First-principles data

At the RPBE level, a single Cu adatom on Cu(100) (remark: the same calculation in r2SCAN+rVV10 missed its lab check on barriers) shows a hopping diffusion barrier in the easiest direction of 0.514 eV and a barrier for exchange with a surface atom of 0.770 eV.

According to GGA-PBEsol, a homoepitaxial Mo adatom on Mo(110) under 3% biaxial tensile strain (remark: not checked against measurements) has a hopping diffusion barrier in the easiest direction of 0.614 eV.

At the GGA-PBEsol level, an individual Ru ad-atom on Ru(0001) whose topmost layer has one in four atoms replaced by Ni (remark: not checked against measurements; the added element's arrangement is assumed) shows a hopping diffusion barrier in the easiest direction of 0.930 eV.

At the RPBE level, one Mo atom coadsorbed with 0.25 monolayer of C on Co(0001) (remark: not checked against measurements; the adatom is metastable, as it's lower once it enters or rearranges the surface; it may sink or react before it hops; a lower route may have been missed; the added element's arrangement is assumed) shows a hopping diffusion barrier in the easiest direction of 1.210 eV.

According to RPBE, a single Mo adatom on one layer of pseudomorphic Ag on W(110) (remark: not checked against measurements; the clean slab's structure differs between functionals; the added element's arrangement is assumed) has a hopping diffusion barrier in the easiest direction of 0.169 eV.

At the r2SCAN+rVV10 level, a single Cu adatom on the Ta_0.75Al_0.25 top layer of Ta(110) (remark: not checked against measurements; the added element's arrangement is assumed) shows a hopping diffusion barrier in the easiest direction of 0.533 eV.

At the RPBE level, a single Ru adatom on a pseudomorphic Ru monolayer on Rh(111) (remark: not checked against measurements; functionals disagree on its spin; the added element's arrangement is assumed) shows a hopping diffusion barrier in the easiest direction of 0.452 eV.